{"formula": "anatase-phase TiO2 with 2 Nd substituted for Ti and 1 O atom removed in a cell of 8 formula units", "case": "minimum-energy configuration among those examined, no residual stress, sp. gr. P1, anatase parent-cell axes (a ≤ b), monodomain at constant strain and 0 K", "xc": "GGA-PBEsol", "remark": "the same calculation in r2SCAN+rVV10 missed its lab check; the anatase cell is probably only metastable; the anatase cell is partly reconstructed", "relative permittivity ε_r in the a direction from the D–E chord between ±1 MV/cm": 25.0, "polarization change ΔP along a under 1 MV/cm applied in the dielectrically stiffer sense [μC cm⁻²]": 2.09, "energy storage density at 1 MV/cm along the a axis, in the stiffer sense [J/cm³]": 1.04, "induced polarization P_ind (1 MV/cm, E ∥ a, softer sense) [μC cm⁻²]": 2.16, "dielectric energy density under 1 MV/cm applied in the more polarizable sense along a [J/cm³]": 1.08}
{"formula": "gas-phase dissociation GeH2F⁺ → GeH2⁺ (as loosely held pieces) + F", "xc": "ωB97M-V//ωB97X-D3(BJ)", "remark": "not checked against measurements", "dissociation energy at 0 K [eV]": 4.67}
{"formula": "a-Si3N4 with 4.3 NH2/nm² and 4.3 NH/nm²", "case": "GeH4 adsorbed, lateral cell area: 1.16 nm²", "xc": "HSE06-D3(BJ)//r2SCAN+rVV10", "remark": "not checked against measurements; one patch of a glass that a learned potential made; the slab has a lower form", "E_ads of the molecule (negative = bound) [eV]": -0.45}
{"formula": "zinc-blende gallium arsenide", "case": "Cl_As, charge +1, spin 1/2, about C3v symmetry, nucleus: Ga with 3 As at 2.45 to 2.46 Å, with the most spin", "xc": "HSE06", "remark": "this charge is never the stable one; the isotropic part lacks core polarization", "isotropic hyperfine parameter a(⁶⁹Ga) [MHz]": 2258, "⁶⁹Ga anisotropic hyperfine parameter b (A∥ = a + 2b) [MHz]": 78.7}
{"formula": "MoF6 on amorphous SiO2 bearing 2.1 nm⁻² –OSi(CH3)3 and 2.1 nm⁻² OH", "case": "not dissociated, surface concentration 0.69E14 cm-2", "xc": "r2SCAN+rVV10", "remark": "distant slab atoms move, so it may depend on the cell's size; one small patch, and a learned potential made the glass; the surface is metastable, as it has a lower form; at best metastable, as a reacted form is lower in r2SCAN+rVV10", "shortest bond length between an Mo atom of the adsorbate and an O atom of the surface [angstrom]": 2.20, "shortest H-bond distance r(H···F), surface O-H donor [angstrom]": 1.87, "largest Mo-F bond length change upon adsorption [angstrom]": 0.067}
{"formula": "zinc-blende aluminum arsenide", "case": "Cu_Al", "xc": "HSE06", "remark": "this method missed its lab check on levels", "ZPL energy for electron capture by the -1 charge state [eV]": 0.94, "lattice relaxation energy for electron capture by the -1 charge state [eV]": 0.16, "mean phonon energy of the q → q − 1 electron-capture transition with q = -1 [meV]": 39, "lower bound on the Huang–Rhys factor S for electron capture in charge state -1": 4.0, "classical barrier for nonradiative electron capture in the -1 charge state [eV]": 0.98, "luminescence band maximum for radiative capture of an electron by the defect with charge -1 [eV]": 0.79}
{"formula": "amorphous mixed oxide of indium, gallium and zinc in the atomic proportions 1:3:6", "case": "O atom (bonded to 2 Ga and 1 Zn; 3.45 Å from the defect) at an O vacancy (charge +2; the missing O was bonded to 1 In and 2 Zn; nearest metals In at 2.3 Å, Zn at 2.6 Å, Zn at 2.9 Å, Zn at 2.9 Å and Zn at 3.1 Å)", "xc": "r²SCAN", "remark": "not checked against measurements; a learned potential made the glass; without the cell's charged background, about 0.2 eV higher per unit of positive charge; with the core hole its sign may differ", "initial-state oxygen 1s core-electron binding energy minus its mean value in the film without defects [eV]": -0.03, "initial-state O 1s core-level binding energy shift relative to the same atom in the defect-free structure [eV]": -0.20}
{"formula": "gaseous TaI2", "case": "name: tantalum diiodide", "xc": "binary-encounter-Bethe (BEB) theory on Hartree-Fock orbitals with an ωB97M-V threshold", "remark": "not checked against measurements; Hartree-Fock's electronic state may differ from DFT's; a ground state's spin is unsure", "electron collisional ionisation rate coefficient in a Maxwellian plasma with kT_e = 2 eV [m³/s]": 1.4e-15, "electron collisional ionisation rate coefficient in a Maxwellian plasma with kT_e = 3 eV [m³/s]": 8.3e-15, "electron collisional ionisation rate coefficient in a Maxwellian plasma with kT_e = 5 eV [m³/s]": 4.1e-14, "electron collisional ionisation rate coefficient in a Maxwellian plasma with kT_e = 10 eV [m³/s]": 1.6e-13}
{"formula": "Ru adatom on C-covered Ru(0001) (θ = 0.25 ML)", "xc": "r2SCAN+rVV10", "remark": "not checked against measurements; a lower route may have been missed; the adatom is metastable, as it's lower once it enters or rearranges the surface; it may sink or react before it hops; the added element's arrangement is assumed", "surface migration energy by the hopping mechanism, easiest direction [eV]": 1.012}
{"formula": "monoclinic rhodium(III) iodide", "sg": "C2/m", "xc": "r2SCAN+rVV10//rev-vdW-DF2", "remark": "not checked against measurements", "Gibbs free energy of formation at 200 °C from solid Rh and I2 gas at 1 bar (harmonic approximation) [eV per atom]": -0.341, "Gibbs free energy of formation at 300 °C from solid Rh and I2 gas at 1 bar (harmonic approximation) [eV per atom]": -0.279, "Gibbs free energy of formation at 400 °C from solid Rh and I2 gas at 1 bar (harmonic approximation) [eV per atom]": -0.218}
{"formula": "the gas-phase dissociative electron attachment e⁻ + SbOBr2 → SbOBr⁻ + Br", "xc": "r2SCAN-D4//ωB97X-D3(BJ)", "remark": "not checked against measurements", "thermochemical threshold E_th(0 K) [eV]": -0.66}
{"formula": "wurtzite AlN", "sg": "P63mc", "case": "vacancy of Al next to a vacancy of N, charge -1, spin 1/2, about Cs symmetry, nucleus: N with 4 Al at 1.85 to 1.91 Å, 1.85 Å from the atom with the most spin, mean of 2 alike, the lower in isotropic coupling's size of 2 such", "xc": "r2SCAN on HSE06 geometries", "remark": "in a test radical the isotropic part was over 25% off the all-electron value", "¹⁴N isotropic hyperfine coupling constant [MHz]": 5.91, "dipolar hyperfine coupling T of ¹⁴N (A∥ = A_iso + 2T) [MHz]": 1.44}